Calculated properties

Compound & Symmetry & System & Theory & Remark & Magnetocrystalline anisotropy energy (positive for an easy axis) [meV per atom] & Magnetocrystalline anisotropy constant K (K > 0 for an easy axis) [MJ/m³] & μ$_{orb}$ of the most magnetic element [Bohr magnetons] & E$_{strain}$ [meV per atom] & Mean in-plane stress σ$_∥$ (positive = tensile) [GPa] \\
\hline
TaIrCo$_4$ & F$\bar{4}$3m, no. 216 & biaxially strained by -1.5% in the (001) plane & DFT-LDA & doubtful & -0.004 & -0.060 & 0.036 & 7.929 & -7.828 \\